We ran r2SCAN+rVV10//rev-vdW-DF2 on Ti(CH₃)Cl(ads) on Al₃Ti(110) (Al-term., 5.7 Al(CH₃)/nm² preadsorbed) (lateral cell area: 1.4 nm²) (remark: the same calculation in rev-vdW-DF2 missed its lab check on clean surfaces; the layer has a lower arrangement that the search missed; the search may have missed a lower arrangement of the layer) and found that its formation energy taking Ti(s), CH₄(g), HCl(g) and H₂(g) as the reference states is -1.70 eV and its change in adsorption energy relative to the clean surface (positive = weaker binding) is 0.06 eV.
We ran harmonic transition-state theory on optB88-vdW//rev-vdW-DF2 on dissociation of adsorbed CH₂CHNCH into CHCHNCH* and H* on Al-terminated NiAl(100) (remark: the same calculation in rev-vdW-DF2 missed its lab check on barriers) and found that its decadic logarithm of the forward rate coefficient in s⁻¹ at 200 °C is 7.3, its decadic logarithm of the forward rate coefficient in s⁻¹ at 300 °C is 8.4, its decadic logarithm of the forward rate coefficient in s⁻¹ at 400 °C is 9.1 and its log10(k_rev/s⁻¹) at 300 °C, per site at unit coverages is 3.7.
When Na on the In site (Na(In)) in cubic indium oxide (charge 0, C2 symmetry, atom: the defect's O, with 1 O, 1 Na and 2 In as neighbours) is calculated with r2SCAN, the highest local vibrational mode (LVM) frequency with only this atom allowed to move is 598 cm^-1, the Einstein wavenumber along the intermediate principal axis (all other atoms fixed) is 346 cm^-1 and the Einstein-oscillator wavenumber ν̃_E for one atom vibrating along its axis of smallest force constant in an otherwise rigid lattice is 345 cm^-1.
We ran r2SCAN on Ru substituting for W at the coincidence interface of tetragonal WSi2(110) with N-terminated TiN(111) (substituting for W 2.3 Å from the interface plane, one solute atom per 0.71 nm², matched at 4:9 surface cells, rotated by 0.2°, TiN strained by 1.2% and 0.4%) (remark: not checked against measurements; an idealized interface, with no sites tried inside the TiN) and found that its segregation energy from substitutional solution in the WSi₂ bulk (negative when the solute is bound) is -1.49 eV.
When WC (P-6m2) (WC-type structure, under a constant hydrostatic pressure of 8 GPa, in tension along [0001], other stresses relaxed, stress and strain counted from the hydrostatic state) is calculated with r2SCAN (remark: past the first instability in r2SCAN), the dilatation at 15% applied strain in tension is 9.9 %, the dilatation at 17.5% applied strain in tension is 11.5 %, the dilatation at 20% applied strain in tension is 13.1 %, the dilatation at 22.5% applied strain in tension is 14.4 %, the dilatation at 25% applied strain in tension is 15.6 % and the dilatation at 27.5% applied strain in tension is 16.9 %.
We ran DD-RSH-CAM on interstitial H in MgZnSe2 (P-4m2) (an ordered alloy) (remark: a lower state may be missing; this method missed its lab check) and found that its upper limit of the stable charge-state range is 1 e and its lower end of the stable charge-state range is -1 e.
When an O atom (neighbours Zn at 1.95 Å (which has 4 O), In at 2.16 Å (5 O), In at 2.17 Å (6 O), In at 2.47 Å (5 O)) in amorphous In-Zn-O with In:Zn = 5:1 (no defects, quench #5, broadening = 1 eV, energy calibrated to expt. ZnO peak) is calculated with r2SCAN with a full core hole (remark: not checked against measurements; a learned potential made the glass), the maximum cross-section σ_max of the 1st of 3 O K-edge absorption peaks is 1.43 Mb, the O K-edge XAS peak cross-section (peak 2 of 3) is 0.70 Mb and the oxygen K-edge X-ray absorption cross section at peak 3 of 3 is 0.46 Mb.
When the reaction Rh(acac)(CO)2* → Rh(acac)(CO)* + CO* on Rh(211) precovered with 1.7 acac per nm² (1.78 nm² cell, acac: acetylacetonate) is calculated with harmonic transition-state theory on optB88-vdW//rev-vdW-DF2 (remark: the same calculation in rev-vdW-DF2 missed its lab check on clean surfaces' barriers; any barrier to entering the layer is left out; may be too fast, as any rise to the separated fragments isn't counted), the decadic logarithm of the reactive sticking coefficient at 300 °C in the absence of blocking by the layer is 0.0.
When an added bromine atom in amorphous Ta₂N (in one cell, at the most stable site, with nearby atoms Ta 2.64, Ta 2.66, Ta 2.73, Ta 2.77, Ta 2.90, Ta 3.29, Ta 3.29 Å away, without zero-point energy) is calculated with r2SCAN (remark: not checked against measurements; a site's energy may be too low, if the glass itself settled; a most stable site has a host atom moved to another place, and a lower one may have been missed; a learned potential made the glass), the solution energy per atom at the most stable site relative to Br₂ gas is -0.16 eV.
When a C atom (in C9H17N2O3Ti; bonded to 3 H and N; one of 4 alike) of the adsorbed product of the step O-Ti(C5H5)(NMe2)2* + O3 → O-Ti(NMe2)2(C5H5O3)* (earlier: TiCp(NMe2)3 binds at O-H and loses NMe2 as HNMe2) on (101)-oriented α-cristobalite SiO₂ with a single-silanol surface concentration of 4.9 × 10¹⁴ cm⁻² (0.61 nm⁻² coverage) is calculated with r2SCAN on r2SCAN+rVV10 geometries (remark: the product may have lower forms), the ground-state q_Bader(C) is 0.42 e, the Q_Bader of C (final state, incl. core-hole charge) is -0.75 e, the adsorbate Bader electron gain in the core-hole state (overstates charge transfer) is 0.09 and the range (max − min) of C 1s shifts over like atoms in the initial-state approximation is 0.30 eV.
When the reaction La-O + HCl → La-Cl + H-O of one molecule with one La-O bond in non-crystalline La₂Si₂O₇ (a single bond of length 2.43 Å selected for low TS energy, target La bound to 9 O, departing O bound to 1 Si plus 2 La at 103° and 110° from the bond) is calculated with PBE0-D3(BJ) on r2SCAN+rVV10 geometries (remark: the same calculation in r2SCAN+rVV10 missed its lab check on reaction energies; a learned potential made the glass; other bonds change too; the search is unsure in glasses with a metal; the molecule falls apart with no barrier; the attacked bond doesn't fully break), the ΔE_rxn (vs. free molecule + empty glass, negative = favourable) is -1.40 eV.
We ran HSE06 on Re on Ti's site in rutile TiO2 (P42/mnm) (net spin 1 μB at charge +2 and 2 μB at charge +1, in a metastable form at charge +1) (remark: depends on the cell's size; such values missed their lab check) and found that its E(q = +2, R_eq of q = +1) − E(q = +2, R_eq of q = +2) is 0.89 eV, its Huang–Rhys factor S for relaxation in charge state +2 from the geometry of charge state +1 is 19, its effective harmonic phonon energy of the q = +2 potential energy curve in the +2/+1 configuration coordinate diagram is 39 meV, its E(q = +1, R_eq of q = +2) − E(q = +1, R_eq of q = +1) is 0.84 eV, its Huang–Rhys factor S for relaxation in charge state +1 from the geometry of charge state +2 is 19 and its effective harmonic phonon energy of the q = +1 potential energy curve in the +2/+1 configuration coordinate diagram is 37 meV.
We ran HSE06 on r2SCAN geometries on an In atom (bonded to 5 O at 2.07 to 2.23 Å) (the lower in coupling of 2 such) in In-Ga-Zn oxide (amorphous, 2:3:1 metal atomic ratio) (pristine, quenched model 4) (remark: such values missed their lab check, which had only other elements; a learned potential made the glass; the sign means little, as η is near 1) and found that its ¹¹⁵In quadrupolar coupling constant C_Q is 200 MHz.
We ran r2SCAN+rVV10//rev-vdW-DF2 on the dissociation of adsorbed SiF₂CH₃ into adsorbed CH₃ and SiF₂ on Ni/Si-terminated NiSi(010) (lattice parameters b < a < c) (remark: the same calculation in rev-vdW-DF2 missed its lab check) and found that its forward barrier E_a,fwd, referenced to the adsorbed reactant is 0.87 eV.
When a Ge vacancy defect near the (001) Ge/SiO₂ interface (site with 4 bonded Ge neighbours, 4.9 Å into Ge from interface 1) is calculated with TASK (remark: one site in one model; one charge is only metastable; a nearby site is lower; a lower state of another sort isn't counted; not converged with the cell's size; the same calculation in HSE06 missed its lab check), the (-3/-4) charge transition level above the Ge VBM is 1.05 eV.
We ran DD-r2SCAN on Ru on the Si site (Ru(Si)) in 4H-silicon carbide (P6₃mc, No. 186) (Si_h site, net magnetic moment 1 μB when the charge is +1 and 0 μB when it is 0) and found that its donor level (0/+1) above E_v is 0.88 eV and its donor level (0/+1) below E_c is 2.62 eV.